First-principles data

Formula & Theory & Remark & Result \\
\hline
S diffusion along the Σ17 (410)[001] symmetric tilt grain boundary in fcc Cu & PBEsol & the same calculation in r2SCAN missed its lab check; may depend on the cell's width & migration barrier of the S interstitial or interstitialcy (along [1-40]) 1.26 eV \\
S diffusion along the Σ7 (21-30)[0001] symmetric tilt grain boundary in hcp Ru & r²SCAN & this method missed its lab check; may depend on the cell's width & migration barrier of the S interstitial or interstitialcy (along [4-510]) 3.16 eV \\